CrCoP2 (P21/m); r2SCAN; modulus of rigidity (G): 87.7 GPa; Young's modulus (Y): 213 GPa; Poisson coefficient: 0.22; density: 5.55 g/cm³; bulk modulus: 124 GPa; universal anisotropy factor AU: 0.41
tetragonal ScMnNiGe2 (I-4m2); r2SCAN; modulus of rigidity (G): 50.3 GPa; Young's modulus (Y): 132 GPa; Poisson coefficient: 0.31; density: 6.40 g/cm³; bulk modulus: 114 GPa; universal anisotropy factor AU: 0.07